DFT results

r2SCAN+D3(BJ) run on MoSeTe (P-3m1) finished: total-energy difference E − E_P1 = -47.88 meV/atom
DFT-PBEsol run on fluorite-type silicon(IV) oxide (Fm-3m, No. 225) finished: total-energy difference E − E_P1 = 1086 meV/atom
r2SCAN+rVV10 run on rutile tin(IV) oxide (P42/mnm, No. 136) (remark: doubtful: it includes the strain energy of another functional's geometry) finished: total-energy difference E − E_P1 = -589.3 meV/atom
DFT (LDA) run on AlSe2 (P63/mmc, No. 194) (remark: doubtful: it includes the strain energy of another functional's geometry) finished: total-energy difference E − E_P1 = 147.8 meV/atom
HSE06+D3(BJ) run on SeTeZr (P3m1, No. 156) (remark: doubtful: it includes the strain energy of another functional's geometry) finished: total-energy difference E − E_P1 = -6.97 meV/atom
rev-vdW-DF2 run on selenious anhydride (SeO2) (P42/mnm, No. 136) (remark: doubtful) finished: total-energy difference E − E_P1 = 266.9 meV/atom